Task: estimate the PBEsol result for α-zirconium (P63/mmc, No. 194).
Answer: lowest optical phonon at the zone centre (negative if imaginary) 68.15 cm⁻¹

Task: estimate the PET-OMat-S (machine-learned potential) result for PbGe3Se4 (Cm, No. 8).
Answer: lowest optical phonon at the zone centre (negative if imaginary) 51.06 cm⁻¹

Task: estimate the SevenNet-l3i5 (machine-learned potential) result for Pt10In2CS (Pmmm).
Answer: lowest optical phonon at the zone centre (negative if imaginary) -253.3 cm⁻¹

Q: What does r2SCAN give for zircon-type scandium phosphate?
A: The lowest optical phonon at the zone centre (negative if imaginary) is 123.8 cm⁻¹.

Q: What does PBEsol give for ordered Hg0.5Cd0.5S (P4/mmm, No. 123)?
A: The lowest optical phonon at the zone centre (negative if imaginary) is 49.95 cm⁻¹.

Experiment gives unstrained CsCl (CsCl type, Pm-3m) an electronic permittivity of 2.6 (infrared reflectivity oscillator fit).
Q: What does PBE give for α-cesium chloride (+0.75% biaxial strain in the (110) plane)?
A: The lowest optical phonon at the zone centre (negative if imaginary) is 69.34 cm⁻¹ and the mean electronic relative permittivity is 2.725.

Task: estimate the MACE-MPA-0+D3(BJ) (machine-learned potential) result for alpha-TiNBr (Pmmn) (-4.5% uniaxial strain along [001]).
Answer: lowest optical phonon at the zone centre (negative if imaginary) 82.71 cm⁻¹

Q: What does PBE give for ordered Mg0.75Zn0.25O (Pm-3m, No. 221) (-1% biaxial strain in the (001) plane)?
A: The lowest optical phonon at the zone centre (negative if imaginary) is 171.8 cm⁻¹.

Q: What does PET-MAD-S 1.6 (machine-learned potential) give for Hf2TiC3 (I4/mmm)?
A: The lowest optical phonon at the zone centre (negative if imaginary) is 124.5 cm⁻¹.

Task: estimate the PET-OMat-S (machine-learned potential) result for TiAl3 (P4/mmm).
Answer: lowest optical phonon at the zone centre (negative if imaginary) 79.37 cm⁻¹

Q: What does PET-OMat-S (machine-learned potential) give for NbMo2 (P-3m1, No. 164) (+3% shear strain between [1-100] and [0001])?
A: The lowest optical phonon at the zone centre (negative if imaginary) is 195.4 cm⁻¹.

Task: estimate the PET-OMat-S+D3(BJ) (machine-learned potential) result for ordered GaSe0.75S0.25 (R3m, No. 160).
Answer: lowest optical phonon at the zone centre (negative if imaginary) 20.31 cm⁻¹

Q: What does MACE-MPA-0 (machine-learned potential) give for Pb2GaNbO6 (P4/mmm)?
A: The lowest optical phonon at the zone centre (negative if imaginary) is -131.1 cm⁻¹.

Q: What does GFN1-xTB (tight binding) give for ordered Sn0.25Si0.75 (P-4m2, No. 115) (-1% biaxial strain in the (110) plane)?
A: The lowest optical phonon at the zone centre (negative if imaginary) is 68.69 cm⁻¹.

Task: estimate the PBEsol result for half-Heusler zirconium nickel tin (F-43m, No. 216) (+1% biaxial strain in the (001) plane).
Answer: lowest optical phonon at the zone centre (negative if imaginary) 190.1 cm⁻¹

Q: What does PET-MAD-S 1.6+D3(BJ) (machine-learned potential) give for Ga4TeSeS2 (P3m1, No. 156)?
A: The lowest optical phonon at the zone centre (negative if imaginary) is 21.44 cm⁻¹.